{"compound": "MgZn3SeTe3", "space_group": "P3m1", "method": "M06-SX", "volume per atom [Å³ per atom]": 28.0}
{"compound": "YCoOsGe2", "space_group": "I-4m2", "method": "r²SCAN", "volume per atom [Å³ per atom]": 16.8}
{"compound": "TiPdAu", "space_group": "I4mm", "system": "-3% uniaxial strain along [110]", "method": "DFT-LDA", "DOS within ~0.2 eV of EF [states/eV per atom]": 0.539, "avg. Fermi velocity vF [10⁵ m/s]": 3.596, "strain energy [meV per atom]": 12.61, "σ_uniaxial (tensile > 0) [GPa]": -8.848}
{"compound": "CuPt-ordered In2AsSb", "space_group": "R3m", "method": "HSE", "remark": "doubtful: it includes the strain energy of another functional's geometry", "E_f [eV/atom]": -0.27}
{"compound": "Ti3NbC2N2", "space_group": "R3m", "system": "-1.5% uniaxial strain along [11-20]", "method": "HSE", "volume per atom [Å³ per atom]": 9.9}
{"compound": "Sr2LaFe3O9", "space_group": "P-3m1", "system": "+0.5% biaxial strain in the (0001) plane", "method": "HSE", "computed band gap [eV]": 0.00}
{"compound": "In2Sn3S3Te3", "space_group": "R3m", "method": "MS1", "remark": "doubtful: it includes the strain energy of another functional's geometry", "E_f [eV/atom]": -0.28}
{"compound": "Zr6MnSn2", "space_group": "P-62m", "method": "DFT-LDA", "computed band gap [eV]": 0.00}